Calculated properties

## Sr$_2$Hf$_7$O$_{16}$ (space group R$\bar{3}$, no. 148), at T = 600 K
r2SCAN meta-GGA results
grain-interior phonon thermal conductivity parallel to a at 100 nm grain size: 2.6 W/mK
phonon thermal conductivity in the b direction inside one 100 nm grain: 2.6 W/mK
phonon thermal conductivity in the c direction inside one 100 nm grain: 2.7 W/mK